DFT results

| Crystal | Case | Functional | Remark | Energy of substitution [eV] |
|---|---|---|---|---|
| alpha-CuInSe2 | substitutional sulfur on the selenium site (S_Se), 1 out of 16 | r²SCAN+D3(BJ) | doubtful: it includes the strain energy of another functional's geometry | -0.28 |